formula	system	theory	remark	work-of-separation change per antisite atom, Rice–Wang, NiAl fracture surface (embrittling if negative) [eV]
Al_Ni substitutional defect at the NiAl(110)/Ru(0001) coincidence-lattice interface	interfacial area of 0.93 nm² per antisite, 8:15 surface-cell matching, rotated 30°, strains of -0.2% and -2.2% applied to Ru	GGA-PBEsol	the same calculation in r2SCAN missed its lab check; an idealized interface, with no sites tried inside the Ru; the conductor would break within itself first	0.21